Calculated properties

beta-Ga2O3 (C2/m), interstitial Zn, charge +2, no free-carrier scattering, 1e20 defects/cm³, 300 K, relaxation-time approximation
functional: PBEsol (partly with r2SCAN force constants) + T-matrix and Boltzmann transport
remark: the same calculation in r2SCAN missed its lab check on dopants that give free carriers; the defect's scattering is probably a little low
phonon frequency (below which 50% of the heat is carried): 1.8 THz
phonon mean free path (below which 50% of the heat is carried): 72 nm

a-InGaZnO (In:Ga:Zn = 3:2:1), O atom (bonded to 2 In and 2 Ga; 3.85 Å from the defect) at an O vacancy holding one H (charge -1; as H on metal; the missing O was bonded to 2 In and 1 Ga; nearest metals Ga at 1.7 Å, In at 1.8 Å, In at 2.2 Å, Ga at 3.1 Å and Ga at 3.4 Å)
functional: HSE06 on r2SCAN geometries
remark: such values missed their lab check; a learned potential made the glass; it may ionize in a larger cell; metals trap two of the electrons, and in HSE06 such forms are almost never as stable as charge +1
quadrupole coupling C_Q of ¹⁷O: -2.11 MHz

a-InGaZnO (In:Ga:Zn = 1:4:1), O atom (bonded to 1 In, 1 Ga and 2 Zn; 3.90 Å from the defect) at interstitial H (charge +1; as a hydroxyl; nearest metals Ga at 2.4 Å, Ga at 2.4 Å, Zn at 2.4 Å, Ga at 2.8 Å and Zn at 3.1 Å)
functional: r2SCAN
remark: such values missed their lab check; a learned potential made the glass
quadrupole coupling C_Q of ¹⁷O: 1.96 MHz
field-gradient asymmetry η: 0.65

vacuum-separated Hf0.5Zr0.5O2 (211) slab containing 5 cation planes and constructed from the antipolar orthorhombic structure (space group Pbca), Miller indices referred to a 10.0 × 5.2 × 5.1 Å cell, alternating Hf and Zr planes, 3 HF adsorbed per 90 Å² cell on each surface
functional: r2SCAN+rVV10
remark: not checked against measurements; sensitive to the arrangement of H
magnitude of the difference between its faces' vacuum levels: 0.69 eV
change in ionisation energy from the bare film (from the bulk band edge, mean of both faces): 0.09 eV

osmium (P63/mmc, hexagonal), isolated 0.65 nm thick (0001) slab, 3 layers of atoms, upper face decorated with ordered oxygen adatoms (7.7 nm⁻²), J ∥ [11-20], T = 300 K
functional: PBEsol + non-self-consistent spin-orbit coupling on rescaled r2SCAN geometries
remark: not checked against measurements
ballistic conductance per width (Fermi level shifted by -0.2 eV): 7.40 G₀/nm
ballistic conductance per width (Fermi level shifted by -0.1 eV): 7.13 G₀/nm
ballistic conductance per width (Fermi level shifted by +0.1 eV): 7.81 G₀/nm
ballistic conductance per width (Fermi level shifted by +0.2 eV): 7.21 G₀/nm

aqueous conversion of [Mg(C4H3O6)(H2O)4]⁻ (octahedral, singlet, ligand bound by 1 alcohol O and 1 alcohol OH, protonated at coordinated alcohol O) to [Mg(C4H3O6)(H2O)3]⁻ (octahedral, singlet, ligand bound by 1 alcohol O, 1 alcohol OH and 1 carboxyl O, protonated at coordinated alcohol O), balanced by liquid water; ligand, in any protonation state: L-tartrate
functional: ωB97M-V/SMD//B3LYP-D4 with no outer waters
remark: not checked against measurements
standard Gibbs energy change at 25 °C: -10.0 kJ/mol

hydroxylated alpha-phase Al2O3 (0001) with 15.3 × 10¹⁴ bridging OH groups per cm², Cl atom (in Cl4Si2; bonded to Si) of the adsorbed product of the step O-H* + O-Si(SiCl3)Cl2* → (O)2Si(SiCl3)Cl* + HCl (earlier: Si2Cl6 binds at O-H and loses Cl as HCl; SiCl3 = trichlorosilyl), coverage = 0.73/nm2
functional: HSE06 ΔSCF on r2SCAN+rVV10 geometries
remark: its lab check passed, but had no case like this; the product may have lower forms
core-level Cl 2p3/2 binding energy (from the vacuum level of the adsorbate-free surface, calibrated to one measured line): 203.55 eV

reaction RhF6* → RhF5* + F* on Si-terminated MnP-type RhSi(011) (axes b < a < c) precovered with 10.1 F per nm², 1.58 nm² surface supercell
functional: harmonic transition-state theory on RPBE//rev-vdW-DF2
remark: the layer has a lower arrangement that the search missed; the saddle has no imaginary mode on a rigid slab; a structure isn't fully relaxed; the surface itself rearranges; the layer rearranges into a higher form than its reference, and a lower one may exist; may include a further rebuilding of the surface; any barrier to entering the layer is left out; may be too fast, as any rise to the separated fragments isn't counted
log10 of the reaction probability per collision from the gas (300 °C, if the layer doesn't block it): 0.0

Si segregated to the coincidence interface between Ru(0001) and TiN(001), 1.01 nm² of interface per solute atom, surface cell ratio 16:11, relative rotation 4.3°, residual TiN strain 3.1% / -0.2%
functional: r2SCAN
remark: this method missed its lab check; an idealized interface, with no sites tried inside the TiN
Rice-Wang change in the work of separation per solute atom (negative if embrittling) (solute on the TiN fracture surface): 2.37 eV
change in the work of separation per area (solute on the TiN fracture surface): 0.37 J/m²

α-cristobalite SiO2(101) with 4.9 single silanols per nm², reaction O-Ge(OEt)3* + Se(SiMe3)2 → O-Ge(OEt)2(Se(SiMe3))* + SiMe3(OEt) (ligand swap with a co-reactant; following O-H* + Ge(OEt)4 → O-Ge(OEt)3* + EtOH; the grafted Ge is bonded to one O of the surface), 1.63 nm² cell
functional: HSE06-D3(BJ)//r2SCAN+rVV10
remark: not checked against measurements
adsorption energy before reaction (negative if bound): -0.86 eV
reaction energy (from the separated reactants to the separated products): -0.63 eV
reaction energy (from the separated reactants to the separated products, at the best site found): -0.88 eV
reaction energy (from the separated reactants to the adsorbed products, before desorption): -1.11 eV
desorption energy of the gaseous product: 0.48 eV

a-InZnO (In:Zn = 1:5), O atom (bonded to 4 Zn; 2.59 Å from the defect) at an O vacancy holding two H (charge 0; as two H on metals; the missing O was bonded to 2 In and 2 Zn; nearest metals Zn at 2.1 Å, Zn at 2.1 Å, In at 2.2 Å, In at 2.8 Å and Zn at 3.2 Å)
functional: r2SCAN
remark: such values missed their lab check; a learned potential made the glass
quadrupole coupling C_Q of ¹⁷O: -2.00 MHz
field-gradient asymmetry η: 0.53

niobium phosphide (I41md, tetragonal), isolated 0.66 nm thick (112) slab, 6 atomic layers thick, inequivalent surfaces, Nb-terminated top covered by an ordered oxygen overlayer at 3.4 atoms nm⁻²
functional: PBEsol + non-self-consistent spin-orbit coupling on rescaled r2SCAN geometries
density of states at the Fermi level (per atom of the conductor): 0.534 states/(eV atom)

wurtzite GaN with In on 8.33% of the cation sites, (0001) film at +2% biaxial strain, one quasi-random Ga44In4N48 cell, uniform polarization reversal through the layered hexagonal structure
functional: r2SCAN+rVV10
volume per cation site (at the transition state): 22.72 Å³
c/a ratio (at the transition state): 1.499
computed band gap (at the transition state): 1.89 eV

Ta(110) with 0.8 F per nm² on its terrace, etch step *TaF3 + *F → TaF4(g) (the Ta is an adatom, and takes F from the terrace), 1.23 nm² cell
functional: rev-vdW-DF2//r2SCAN+rVV10
remark: not checked against measurements; a higher saddle may lie on the way
reverse barrier (from the adsorbed products): 0.71 eV

amorphous In2O3, O atom (bonded to 4 In; 3.28 Å from the defect) at interstitial H (charge +1; as a hydroxyl; nearest metals In at 2.6 Å, In at 2.7 Å, In at 3.1 Å, In at 3.3 Å and In at 3.4 Å)
functional: r2SCAN
remark: such values missed their lab check; a learned potential made the glass; includes a lasting rearrangement of the glass
quadrupole coupling C_Q of ¹⁷O: -1.85 MHz
field-gradient asymmetry η: 0.84

wurtzite gallium(III) nitride, Sc-Ca pair (ScGa–CaGa), charge +1, spin 1, about Cs symmetry, nucleus: N with 3 Ga at 1.96 to 1.99 Å and 1 Ca at 2.25 Å, with the most spin, mean of 2 alike
functional: PBEsol on HSE06 geometries
isotropic ¹⁴N hyperfine coupling a: 5.92 MHz
axial ¹⁴N hyperfine coupling b (A∥ = a + 2b): 8.92 MHz
quadrupole coupling eQVzz/h of ¹⁴N: 0.49 MHz
net spin on the atom (in its Voronoi cell): 0.391 electrons

a-InGaZnO4 cooled at a rate of 3 × 10¹² K/s, O atom (neighbours Zn at 1.87 Å (which has 4 O), Ga at 1.93 Å (5 O), In at 2.09 Å (5 O)), defect-free, melt-quenched sample 5, broadened by 1 eV, energy scale aligned to the experimental peak of ZnO
functional: r2SCAN with a full core hole
remark: not checked against measurements; a learned potential made the glass
peak cross-section of the O K-edge absorption (1st of 4 peaks): 0.94 Mb
peak cross-section of the O K-edge absorption (2nd of 4 peaks): 0.77 Mb
peak cross-section of the O K-edge absorption (3rd of 4 peaks): 0.47 Mb
peak cross-section of the O K-edge absorption (4th of 4 peaks): 0.45 Mb

H_i close to the Ge(001)–Al2O3 boundary, 7.0 Å from interface 2 into the Ge, lower (001) Ge face in contact with Al2O3, 2×Ge bonds for Q = +1, 1×Ge bonds for Q = -1
functional: HSE06
remark: one site in one model
net spin moment (charge state 0): 1 μB
length of the H atom's shortest bond, to Ge (charge state 0): 1.643 Å
intrinsic atomic orbital (IAO) charge of the H atom (charge state 0): -0.07 e
largest Hirshfeld spin of one atom, on Ge (charge state 0): 0.23 μB

bare (10-10) face of AlN, reaction NH2N(CH3)2(g) → NH2* + N(CH3)2* (dissociative adsorption; NH2 goes to the N atom and N(CH3)2 to the Al atom) at two top atoms that face each other across a trough (bare Al and bare N), 1.23 nm² surface cell
functional: rev-vdW-DF2//r2SCAN+rVV10
remark: not checked against measurements
adsorption energy before reaction (negative if bound): -2.66 eV
reaction energy (from the separated reactants to the product): -1.03 eV

GaSb (F-43m) with 6.25% of the Ga atoms replaced by Si (1.1×10²¹ cm⁻³), regular array of uncharged dopant atoms, r2SCAN+rVV10-optimized cell of the undoped host, spin-orbit effects omitted
functional: HSE06 on r2SCAN geometries
remark: not checked against measurements; the sampled k-points may miss some valleys
Fermi level above the conduction band edge (undoped host with as many electrons in jellium): 0.612 eV

3C-SiC (F-43m), C on Si's site next to N on C's site, in its lowest form at each charge
functional: DD-r2SCAN
remark: not checked against measurements
relaxation volume (charge 0): -7.6 Å³
slope of the formation energy with tensile biaxial strain in the (001) plane (charge 0): 150 meV/%
slope of the formation energy with tensile strain under uniaxial stress along [110] (charge 0, minimum over orientations): -9 meV/%
slope of the formation energy with tensile strain under uniaxial stress along [110] (charge 0, maximum over orientations): 169 meV/%

amorphous In-Ga oxide (In:Ga = 1:5), 17 non-hydroxyl O atoms (those within 4 Å of the defect) at interstitial H (charge +1; as a hydroxyl; nearest metals Ga at 2.3 Å, Ga at 2.6 Å, Ga at 2.8 Å, Ga at 2.8 Å and Ga at 2.8 Å)
functional: r2SCAN
remark: not checked against measurements; a learned potential made the glass; without the cell's charged background, about 0.2 eV higher per unit of positive charge
mean initial-state O 1s binding-energy shift (relative to the same atoms without the defect): 0.17 eV

HfO2 (Pca21), F on O's site next to Si on Hf's site, charge 0, spin 1/2, on the O site with 3 Hf at a mean 2.10 Å, about C1 symmetry, nucleus: O with 3 Hf at 2.06 to 2.11 Å, 3.0 Å from the atom with the most spin
functional: HSE06
remark: this charge is never the stable one; the electron may be partly the host's own
principal ¹⁷O hyperfine value (smallest in size): -25.4 MHz
principal ¹⁷O hyperfine value (middle in size): -25.5 MHz
principal ¹⁷O hyperfine value (largest in size): -36.6 MHz
core-polarization part of the isotropic ¹⁷O hyperfine coupling: 2.36 MHz

HfSiO4 (I41/amd), La on Hf's site next to Y on Hf's site, charge 0, spin 1, about C1 symmetry, nucleus: O with 1 Si at 1.66 Å and 2 Hf at 2.18 to 2.29 Å, 2.26 Å from the atom with the most spin
functional: HSE06
remark: the defect's images may have set the spin's place
principal ¹⁷O hyperfine value (smallest in size): 0.87 MHz
principal ¹⁷O hyperfine value (middle in size): 1.57 MHz
principal ¹⁷O hyperfine value (largest in size): -80.9 MHz
core-polarization part of the isotropic ¹⁷O hyperfine coupling: 23.1 MHz

a-InGaO (In:Ga = 2:1), O atom (bonded to 3 In and 1 Ga; 3.52 Å from the defect) at interstitial H (charge -1; as a hydroxyl; nearest metals Ga at 2.5 Å, In at 2.7 Å, In at 2.8 Å, In at 3.0 Å and In at 3.1 Å)
functional: r2SCAN
remark: such values missed their lab check; a learned potential made the glass; it may ionize in a larger cell; metals trap two of the electrons, and in HSE06 such forms are almost never as stable as charge +1; includes a lasting rearrangement of the glass
quadrupole coupling C_Q of ¹⁷O: -3.36 MHz
field-gradient asymmetry η: 0.55

SiO2/Si(001) interface at a compressive biaxial strain of 1.5%, Si atom (bonded to 4 O at 1.61 to 1.62 Å; bonded to the added O; 3.4 Å into the amorphous SiO2 from the interface) at interstitial O (charge -1; spin moment 1 μB; 4.1 Å into the amorphous SiO2 from the interface) in a stack
functional: HSE06 ΔSCF
remark: atoms' shifts narrowly missed their lab check; one small model of the interface; the mean of any spin-split line; includes a wider rearrangement of the stack; atoms move off their sites; a lower structure may be missing; the frozen core made Si's shifts 12% too large in test molecules; not converged with the cell's size
core-level Si 2p binding-energy shift (relative to the same atom without the defect): -0.42 eV

unsupported w-ZnO(0001) film (P6_3mc, 6 cation layers), 2×2 cell, adsorbates: OH⁻ (positive face) and H⁺ (negative face), coverage 1 per 36 Å² on each face
functional: r2SCAN+rVV10
remark: not checked against measurements
mean cation Bader charge in cation layer 1 (counted from the polarization's positive face): 1.24 e
mean cation Bader charge in cation layer 2 (counted from the polarization's positive face): 1.26 e
mean cation Bader charge in cation layer 3 (counted from the polarization's positive face): 1.27 e
mean cation Bader charge in cation layer 4 (counted from the polarization's positive face): 1.27 e
mean cation Bader charge in cation layer 5 (counted from the polarization's positive face): 1.27 e
mean cation Bader charge in cation layer 6 (counted from the polarization's positive face): 1.29 e

titanium disilicide (Cmcm, orthorhombic), isolated 2.93 nm thick (010) slab, 21-atomic-layer slab, both surfaces Si-terminated, unrelaxed spacing of 1.99 Å to the subsurface Ti layer, T = 300 K, transport along [001]
functional: r2SCAN
remark: not checked against measurements
ballistic conductance per width (Fermi level shifted by -0.2 eV): 17.0 G₀/nm
ballistic conductance per width (Fermi level shifted by -0.1 eV): 16.5 G₀/nm
ballistic conductance per width (Fermi level shifted by +0.1 eV): 15.8 G₀/nm
ballistic conductance per width (Fermi level shifted by +0.2 eV): 15.8 G₀/nm

a-InZnO (In:Zn = 1:3), O atom (bonded to 1 In and 3 Zn; 3.09 Å from the defect) at interstitial H (charge +1; as a hydroxyl; nearest metals Zn at 2.4 Å, Zn at 2.4 Å, Zn at 2.6 Å, In at 2.6 Å and In at 2.9 Å)
functional: LAK on r2SCAN geometries
remark: such values missed their lab check; a learned potential made the glass; the sign means little, as η is near 1
quadrupole coupling C_Q of ¹⁷O: 1.45 MHz

polar orthorhombic ZrO2 (space group Pca2_1) with 3.12% of the cations replaced by Sc and 1.56% of the anions replaced by Cl, zero stress, one Zr31ScO63Cl SQS supercell, coherent switching, oxygen moving across the cation planes, Pbcm pathway
functional: r2SCAN
remark: the same calculation in r2SCAN+rVV10 missed its lab check; real films switch at far lower fields
intrinsic coercive field from the path's steepest slope (forward): 13.2 MV/cm
intrinsic coercive field from the path's steepest slope (backward): 13.2 MV/cm

gas-phase reaction ScCl2(OMe) → ScCl2 + OMe
functional: a collision-limit estimate on PBE0-D3(BJ)
remark: not checked against measurements
log10 of an upper bound on the high-pressure rate constant in s⁻¹ (200 °C): -33.5
log10 of an upper bound on the high-pressure rate constant in s⁻¹ (300 °C): -24.5
log10 of an upper bound on the high-pressure rate constant in s⁻¹ (400 °C): -18.1

gas-phase dissociation BMe3(PMe3) → BMe2(PMe3) + CH3
functional: r2SCAN-D4//ωB97X-D3(BJ)
remark: not checked against measurements
bond dissociation energy at 0 K: 3.23 eV